Computed values

| Formula | System | Method | Remark | Result |
|---|---|---|---|---|
| polar orthorhombic (Pca21) HfO2 with Ba on 6.25% of the cation sites and compensating vacancies on 3.12% of the O sites | (001) film at +2% biaxial strain, one quasi-random Hf30Ba2O62 cell | r2SCAN meta-GGA | not checked against measurements | tr(ε^S)/3 (static, relative) 26.1; clamped out-of-plane dielectric constant of the film (static) 27.5; orientationally averaged ε_∞ 4.61; clamped static relative permittivity along a (long axis) 23.2; κ along b (static, fixed strain) 27.6; static dielectric tensor component ε_33 at fixed strain, with 3 along the polar axis c 27.5 |
| perovskite modification of BaTiO3 | (001) film clamped to the lattice of SrRuO3, space group P4mm, pseudocubic axes a ≤ b, single domain at 0 K and fixed strain | r2SCAN+rVV10 with PBEsol's Born charges and ε∞ | this method missed its lab check; the cell is polar, so this may be a frozen ferroelectric's response | avg. static dielectric constant κ 111; out-of-plane static dielectric constant 20.1; static dielectric constant along a 156; zero-frequency dielectric constant for E ∥ b 156; zero-frequency relative permittivity for E ∥ c 20.1 |
| monoclinic (P21/c) Hf0.5Zr0.5O2 with La on 6.25% of the cation sites, Ge on 3.12% of the cation sites and compensating vacancies on 1.56% of the O sites | stress-free, one quasi-random Zr15Hf14La2GeO63 cell | r2SCAN+rVV10 | - | tr(ε^S)/3 (static, relative) 19.7; smallest principal static relative permittivity, strain-clamped 16.5; intermediate principal value of the clamped static dielectric tensor 20.6; ε_max^S (static, largest principal value) 21.9 |
| monoclinic P21/c HfO2 with 6.25% anion-site N doping and 3.12% of O sites vacant for charge compensation | supercell of Hf32O58N4, σ_ij = 0 for all components | HSE06 hybrid DFT | - | tr(ε^S)/3 (static, relative) 16.9; smallest principal static relative permittivity, strain-clamped 15.0; intermediate principal value of the clamped static dielectric tensor 17.6; ε_max^S (static, largest principal value) 18.2 |
| Sc-substituted rutile TiO2 with interstitial hydrogen (8-f.u. supercell, 1 Sc_Ti, 1 H_i) | energetically most favorable arrangement found, no external stress, P1 space group, axes of the rutile parent cell with a ≤ b, single-domain fixed-cell response at 0 K | DFT-LDA | the same calculation in r2SCAN+rVV10 missed its lab check; undoped rutile TiO2 comes out much too soft | avg. static dielectric constant κ 87.0; static dielectric constant along a 79.7; zero-frequency dielectric constant for E ∥ b 90.3; zero-frequency relative permittivity for E ∥ c 90.9 |
| rutile-structured TiO2 with Ti-site Ge substitution (1 in 8 f.u.) | stress-free, space group C2/m, the ideal rutile cell's axes a ≤ b, single domain at 0 K and fixed strain | GGA-PBEsol | the same calculation in r2SCAN+rVV10 missed its lab check; undoped rutile TiO2 comes out much too soft | avg. static dielectric constant κ 161; static dielectric constant along a 141; zero-frequency dielectric constant for E ∥ b 141; zero-frequency relative permittivity for E ∥ c 203 |
| polar orthorhombic (Pca21) HfO2 with Al on 12.5% of the cation sites and compensating vacancies on 3.12% of the O sites, with the dopants filling adjacent cation planes in turn, normal to the polar phase's b axis | stress-free, Hf28Al4O62 cell | DFT-LDA | - | tr(ε^S)/3 (static, relative) 21.1; clamped static relative permittivity along a (long axis) 19.5; κ along b (static, fixed strain) 21.0; static dielectric tensor component ε_33 at fixed strain, with 3 along the polar axis c 22.8 |
| P42/nmc-phase Hf0.5Zr0.5O2 whose cation sites are 6.25% Ca and whose O sites are 3.12% vacant, the vacancies compensating the dopant | σ = 0, single SQS configuration, Hf15Zr15Ca2O62 | r2SCAN meta-GGA | the same calculation in r2SCAN+rVV10 missed its lab check; the tetragonal cell is distorted, and is tetragonal only on average | tr(ε^S)/3 (static, relative) 31.7; smallest principal static relative permittivity, strain-clamped 26.4; intermediate principal value of the clamped static dielectric tensor 31.2; ε_max^S (static, largest principal value) 37.5 |
| polar orthorhombic (Pca21) ZrO2 with Sr on 3.12% of the cation sites and compensating vacancies on 1.56% of the O sites | (001) film at -1% biaxial strain, one quasi-random Zr31SrO63 cell | r2SCAN+rVV10 | not checked against measurements | tr(ε^S)/3 (static, relative) 24.3; clamped out-of-plane dielectric constant of the film (static) 27.1; orientationally averaged ε_∞ 5.00; clamped static relative permittivity along a (long axis) 20.8; κ along b (static, fixed strain) 24.8; static dielectric tensor component ε_33 at fixed strain, with 3 along the polar axis c 27.1 |
| 6.25 cat.% Y + 6.25 cat.% Sc co-doped tetragonal HfO2 (P42/nmc) with compensating O vacancies on 3.12% of O sites | σ = 0, single SQS configuration, Hf28Y2Sc2O62 | DFT-LDA | the same calculation in r2SCAN+rVV10 missed its lab check; the tetragonal cell is distorted, and is tetragonal only on average | tr(ε^S)/3 (static, relative) 25.6; smallest principal static relative permittivity, strain-clamped 22.6; intermediate principal value of the clamped static dielectric tensor 26.3; ε_max^S (static, largest principal value) 28.1 |
| tetragonal (P42/nmc) HfO2 with Sm on 18.8% of the cation sites and compensating vacancies on 4.69% of the O sites | stress-free, one quasi-random Hf26Sm6O61 cell | HSE06 hybrid DFT | the same calculation in r2SCAN+rVV10 missed its lab check; the tetragonal cell is distorted, and is tetragonal only on average; the cell is held, and may deform if free; nearer to cubic than to tetragonal | tr(ε^S)/3 (static, relative) 28.8; smallest principal static relative permittivity, strain-clamped 25.2; intermediate principal value of the clamped static dielectric tensor 29.0; ε_max^S (static, largest principal value) 32.2 |
| P42/nmc-phase ZrO2 whose cation sites are 6.25% La and whose anion sites are 3.12% H | σ = 0, single SQS configuration, Zr30La2O62H2 | r2SCAN+rVV10 | this method missed its lab check | tr(ε^S)/3 (static, relative) 50.1; smallest principal static relative permittivity, strain-clamped 20.6; intermediate principal value of the clamped static dielectric tensor 61.0; ε_max^S (static, largest principal value) 68.6 |
| monoclinic (P21/c) ZrO2 with uncompensated vacancies on 3.12% of the O sites | clamped to the polar phase's (111) plane at +2% biaxial strain, in its own lowest orientation, Zr32O62 cell | r2SCAN meta-GGA | not checked against measurements | tr(ε^S)/3 (static, relative) 22.0; clamped out-of-plane static dielectric constant, long axis tilted ~55° and 2-fold axis ~55° from the film normal, the normal lying within the obtuse angle 22.4; orientationally averaged ε_∞ 5.61; smallest principal static relative permittivity, strain-clamped 18.4; intermediate principal value of the clamped static dielectric tensor 23.6; ε_max^S (static, largest principal value) 23.9 |
| monoclinic (P21/c) HfO2 with Ce on 3.12% of the cation sites | stress-free, one quasi-random Hf31CeO64 cell | GGA-PBEsol | - | tr(ε^S)/3 (static, relative) 18.7; smallest principal static relative permittivity, strain-clamped 15.4; intermediate principal value of the clamped static dielectric tensor 19.3; ε_max^S (static, largest principal value) 21.4 |
| Ba-substituted m-phase ZrO2 (P21/c) with a Ba cation fraction of 6.25% and a compensating O-vacancy fraction of 3.12% | ε_xx = ε_yy = -2% referred to the polar phase's (111) plane, this phase's own lowest-energy orientation, one SQS realization, Zr30Ba2O62 | GGA-PBEsol | not checked against measurements | tr(ε^S)/3 (static, relative) 22.3; clamped out-of-plane static permittivity, long axis ≈55° and twofold axis ≈55° from the film normal, normal within its acute angle 22.4; orientationally averaged ε_∞ 5.28; smallest principal static relative permittivity, strain-clamped 17.6; intermediate principal value of the clamped static dielectric tensor 22.9; ε_max^S (static, largest principal value) 26.3 |
| P42/nmc-phase Hf0.5Zr0.5O2 whose cation sites are 3.12% Ca and whose O sites are 1.56% vacant, the vacancies compensating the dopant | ε_xx = ε_yy = 0% referred to the polar phase's (001) plane, this phase's own lowest-energy orientation, one SQS realization, Zr16Hf15CaO63 | r2SCAN meta-GGA | the same calculation in r2SCAN+rVV10 missed its lab check; functionals disagree widely | tr(ε^S)/3 (static, relative) 82.4; out-of-plane static permittivity at fixed strain, fourfold axis in plane 121.1; smallest principal static relative permittivity, strain-clamped 19.1; intermediate principal value of the clamped static dielectric tensor 105.3; ε_max^S (static, largest principal value) 122.7 |
| polar o-phase of ZrO2 (space group Pca2_1) doped with Mo at 6.25% of cation sites and charge-balanced by vacancies on 3.12% of cation sites | σ = 0, single SQS configuration, Zr29Mo2O64 | r2SCAN meta-GGA | - | tr(ε^S)/3 (static, relative) 28.5; clamped static relative permittivity along a (long axis) 23.7; κ along b (static, fixed strain) 29.2; static dielectric tensor component ε_33 at fixed strain, with 3 along the polar axis c 32.7 |
| monoclinic (P21/c) HfO2 with Bi on 6.25% of the cation sites and compensating vacancies on 1.56% of the O sites | stress-free, one quasi-random Hf30Bi2O63 cell | HSE06 hybrid DFT | - | tr(ε^S)/3 (static, relative) 17.8; smallest principal static relative permittivity, strain-clamped 15.3; intermediate principal value of the clamped static dielectric tensor 18.6; ε_max^S (static, largest principal value) 19.6 |
| t-phase HfO2 (space group P42/nmc) with 6.25 cation% Gd and 6.25 cation% Nb | σ = 0, single SQS configuration, Hf28Gd2Nb2O64 | DFT-LDA | the same calculation in r2SCAN+rVV10 missed its lab check; linear only in small fields | tr(ε^S)/3 (static, relative) 45.8; smallest principal static relative permittivity, strain-clamped 21.9; intermediate principal value of the clamped static dielectric tensor 48.7; ε_max^S (static, largest principal value) 66.7 |
| Al-substituted rutile TiO2 with interstitial lithium (16-f.u. supercell, 1 Al_Ti, 1 Li_i) | lowest-energy config. found, zero-stress cell, s.g. Cm, ideal-rutile axes a ≤ b, monodomain, const. strain, 0 K | DFT-LDA | the same calculation in r2SCAN+rVV10 missed its lab check; the rutile cell can't hold a distortion that may lower it; undoped rutile TiO2 comes out much too soft | avg. static dielectric constant κ 99.5; static dielectric constant along a 77.5; zero-frequency dielectric constant for E ∥ b 84.0; zero-frequency relative permittivity for E ∥ c 137 |
| tetragonal (P42/nmc) ZrO2 with Al on 6.25% of the cation sites and compensating vacancies on 1.56% of the O sites | clamped to the polar phase's (001) plane at +1% biaxial strain, in its own lowest orientation, one quasi-random Zr30Al2O63 cell | r2SCAN+rVV10 | this method missed its lab check; the tetragonal cell is distorted, and is tetragonal only on average; functionals disagree widely | tr(ε^S)/3 (static, relative) 30.6; out-of-plane static permittivity at fixed strain, fourfold axis in plane 36.9; smallest principal static relative permittivity, strain-clamped 18.8; intermediate principal value of the clamped static dielectric tensor 35.4; ε_max^S (static, largest principal value) 37.5 |
| tetragonal (P42/nmc) ZrO2 with Gd on 3.12% of the cation sites and Ta on 3.12% of the cation sites | stress-free, one quasi-random Zr30GdTaO64 cell | r2SCAN meta-GGA | the same calculation in r2SCAN+rVV10 missed its lab check; functionals disagree widely | tr(ε^S)/3 (static, relative) 68.2; smallest principal static relative permittivity, strain-clamped 19.2; intermediate principal value of the clamped static dielectric tensor 79.0; ε_max^S (static, largest principal value) 106.3 |
| polar orthorhombic (Pca21) Hf0.5Zr0.5O2 with Mg on 6.25% of the cation sites and compensating vacancies on 3.12% of the O sites | (001) film at +2% biaxial strain, one quasi-random Hf15Zr15Mg2O62 cell | r2SCAN+rVV10 | not checked against measurements | tr(ε^S)/3 (static, relative) 25.0; clamped out-of-plane dielectric constant of the film (static) 27.0; orientationally averaged ε_∞ 4.74; clamped static relative permittivity along a (long axis) 20.9; κ along b (static, fixed strain) 27.2; static dielectric tensor component ε_33 at fixed strain, with 3 along the polar axis c 27.0 |
| monoclinic (P21/c) ZrO2 with Al on 6.25% of the cation sites, Y on 6.25% of the cation sites and compensating vacancies on 3.12% of the O sites | stress-free, one quasi-random Zr28Al2Y2O62 cell | r2SCAN meta-GGA | - | tr(ε^S)/3 (static, relative) 19.4; smallest principal static relative permittivity, strain-clamped 16.8; intermediate principal value of the clamped static dielectric tensor 20.1; ε_max^S (static, largest principal value) 21.3 |